Task: estimate the mBJ result for Tl2NiCl5 in I4mm.
Answer: harmonic average of the effective mass of holes over crystal directions 1.299 mₑ and largest on-site spin moment 1.096 μB

Q: What does HSE06+D3(BJ) give for Ti2AsPSe8 in C2/m (-1.2% isotropic strain within the (001) plane)?
A: The density of states N(E) averaged over approximately E_F ± 0.4 eV is 0.259 states/eV per atom.

Q: What does vdW-DF2 give for Ta2ReS2Se4 in P3m1?
A: The computed band-gap energy is 0.00 eV.

Task: estimate the PET-OMat-S (machine-learned potential) result for SrHg2Ga2 in P4/nmm (+2% isotropic strain within the (110) plane).
Answer: strain energy 3.554 meV per atom and mean in-plane stress σ_∥ (positive = tensile) 1.136 GPa